Calculated properties

HfTiO4 (space group I41/amd), on the lattice of HfSiO4 by mBJ => theoretical minimum direct band gap 5.136 eV
La2CN2O2 (space group P-3m1) by DFT-PBEsol (remark: without LO-TO splitting) => highest Γ-point phonon frequency 2075 cm^-1
Fe2RhRuSr2Si4 (space group C222) by DFT-PBEsol => formation energy -0.61 eV/atom
Cd5Se3Te2 (space group R3m), under uniaxial strain of -1.5% in the [0001] direction by MACE-MPA-0 (machine-learned potential) => volume 32.6 Å³/atom